First-principles data

hybrid DFT (HSE06) predicts that AlCaFGeO4 (space group C2/c, monoclinic) has a formation energy of -2.82 eV/atom.
DFT (PBEsol) gives AgZr2 (space group I4/mmm, tetragonal) a density of states within about 0.4 eV of the Fermi energy of 0.774 states/eV per atom.
revTPSS predicts that a neutral oxygen-site vacancy (site 1 of 2) in CdO (cadmium oxide) (space group Pmmn, orthorhombic) (supercell size: 24 atoms, chemical potential limit: Cd-rich) (remark: doubtful: it includes the strain energy of another functional's geometry) has a defect formation enthalpy ΔHf of 0.31 eV.
HISS predicts that the (110) surface of Hf3MnN (space group Cmcm) (9.3 Å film) has a largest on-site spin moment of 4.439 μB.
DFT (r2SCAN) predicts that neutral selenium on the titanium site (site 1 of 2) in C2SeSnTi4 (space group P-6m2, hexagonal) (32-atom supercell, elemental reference states) has a defect formation enthalpy ΔHf of 6.33 eV.
DFT (r2SCAN) predicts that the (100) surface of Mg4Ag3 (space group I4/mmm) (5.0 Å film) has an electron work function of 3.68 eV.
rev-vdW-DF2 gives a germanium atom occupying a tin lattice site in kesterite AgCuSe4SnZn (sublattice concentration 1/4) (remark: doubtful: it includes the strain energy of another functional's geometry) a substitution energy of 0.37 eV.
hybrid DFT (HSE06) predicts that Au3Cu2Ge (space group P4/mmm, tetragonal) has a density of states within about 0.4 eV of the Fermi energy of 0.279 states/eV per atom.
DFT (r2SCAN) gives ordered Sr0.75Ca0.25SnO3 (space group Pm, monoclinic) an a-axis lattice constant of 5.668 Å, a lattice constant b of 8.043 Å and a lattice constant c of 5.724 Å.
PET-MAD-S 1.6 (machine-learned potential) gives Br substituting for Se (site 1 of 3) in La8As3Se5 (space group R-3m) (1 in 10) a substitution energy of 1.26 eV.
r2SCAN+rVV10 gives an oxygen atom occupying a nitrogen lattice site (next to 3 Ta and 3 V) in N4NbTa2V (space group P-6m2, hexagonal) (sublattice concentration 1/16) a substitution energy of -1.09 eV.
r2SCAN+SOC gives Pt5Sn (space group C2/m, monoclinic) (remark: doubtful: it includes the strain energy of another functional's geometry) a formation energy of -0.19 eV/atom.